DFT results

Zr2SiN4 (space group P21/m) by r2SCAN meta-GGA -> crystal density 5.01 g/cm³, energy above the lowest-energy combination of other phases 173 meV/atom, crystal binding energy relative to isolated atoms 6.49 eV/atom
SrNbO2 (space group P4/mmm) by r2SCAN meta-GGA -> crystal density 6.05 g/cm³, energy above the lowest-energy combination of other phases 199 meV/atom, crystal binding energy relative to isolated atoms 5.97 eV/atom, total DOS at the Fermi energy 0.36 per eV per atom